Calculated properties

Calculations on monoclinic Cr1 Pt1 Te4 (space group No. 10) (pressurized to 2 GPa) with rev-vdW-DF2 yield a calculated bandgap of 0.00 eV. With PBE, we obtain for spinel Mg<sub>2</sub>SiO<sub>4</sub> (sheared by +5.4% between the [001] and [110] axes) a calculated lowest direct band-gap energy E<sub>dir</sub> of 4.615 eV. When unstrained Mg2SiO4 (forsterite, Pnma) is measured, the band gap is 8.7 eV (300 K, normal-incidence specular reflectance). With PBE+rVV10L, we obtain for monoclinic B3 Pt4 (space group No. 15) (remark: doubtful: it includes the strain energy of another functional's geometry) an E<sub>form</sub> of -0.05 eV per atom. With PET-MAD-S 1.6 (machine-learned potential), we obtain for trigonal In1 N2 Sc1 (space group No. 156) a wavenumber of the lowest-lying optical phonon at the Brillouin zone centre (negative if imaginary) of 128.6 cm⁻¹. With PBE+D3, we obtain for AlB5P6 (space group Amm2) an atomic volume of 17.4 A^3/atom. With BLYP, we obtain for hexagonal Ge4 Na2 Ni3 Pd3 (space group No. 191) a density of states within about 0.4 eV of the Fermi energy of 0.379 states/eV per atom. Calculations on rhombohedral C2 N3 Nb5 (space group No. 166) (+3% (10-10) biaxial strain, out-of-plane dimension fixed) with PBE yield a mean NN distance of 2.228 Å, a minimum distance from C to its nearest neighbors of 2.203 Å and a longest C–X distance (X = first-shell neighbor) of 2.225 Å. Calculations on tetragonal In4 N5 Y1 (space group No. 87) ((001) biaxial strain, ε = +0.75%) with r2SCAN yield a reciprocal of the direction-averaged inverse hole effective mass of 0.562 m0, a ΔE vs. the undeformed cell of 1.288 meV atom⁻¹ and an average in-plane stress (σ<sub>xx</sub> + σ<sub>yy</sub>)/2 (tensile > 0) of 2.293 GPa. Calculations on orthorhombic B5 In1 N5 P1 (space group No. 38) with PBE+D3 (remark: doubtful: it includes the strain energy of another functional's geometry) yield an E<sub>form</sub> of -0.40 eV per atom. Calculations on orthorhombic In2 Te3 (space group No. 44) with PBE+D3(BJ) yield a unit-cell parameter a of 4.370 Å, a b of 13.10 Å, a unit cell dimension c of 6.160 Å, a ρ<sub>calc</sub> of 5.768 g/cm^3, a mean NN distance of 2.788 Å and a closest interatomic contact involving indium of 2.754 Å. Measurements on In2 Te3 (cubic, F-43m) find a density of 5.75 g/cm³ (298 K). With PBEsol, we obtain for tetragonal Nb2 O5 (space group No. 139) an E<sub>form</sub> of -2.59 eV per atom. In the lab, Nb2 O5 (phase not stated) shows a formation enthalpy of -454 kcal/mol (298 K). With LDA, we obtain for rhombohedral Mo1 S1 Te1 (space group No. 160) (remark: doubtful: it includes the strain energy of another functional's geometry) an E<sub>form</sub> of -0.64 eV per atom. With LDA, we obtain for CuGaBr4 (space group C2/m) (remark: doubtful) a reciprocal of the direction-averaged inverse hole effective mass of 1.431 m0. Calculations on YSc2AlN4 (space group P2/m) (-3% uniaxial strain along [010]) with PBEsol yield a ΔE vs. the undeformed cell of 11.74 meV atom⁻¹ and a uniaxial stress (+ tensile, − compressive) of -11.09 GPa. Calculations on A15 V<sub>3</sub>Pt (space group No. 223) with MACE-MPA-0 (machine-learned potential) yield an E<sub>form</sub> of -0.43 eV per atom. Calculations on trigonal Al1 In1 N2 (space group No. 156) with GW (G0W0 from PBE) yield a calculated lowest direct band-gap energy E<sub>dir</sub> of 1.379 eV. As measured, Al0.5In0.5N (alloy, wurtzite, P63mc) has an optical gap of 2.56 eV (film, sputtered on sapphire, degenerate n-type 10^20-10^21 cm-3, Burstein-Moss shifted).